DFT results

InW2O6 (Fm-3m) / r²SCAN+rVV10 / contrast of the reflectance between polarisations at 633 nm: 0 points / mean ε2 of the transitions between bands from 800 to 2500 nm: 2.7 / mean absorption of a small sphere in water from 700 to 1350 nm: 22.9 μm² per μm³ / mean absorption of a small sphere in water from 400 to 700 nm: 28.3 μm² per μm³
ZrN (P6_3/mmc) / r²SCAN+rVV10 / contrast of the reflectance between polarisations at 633 nm: 16 points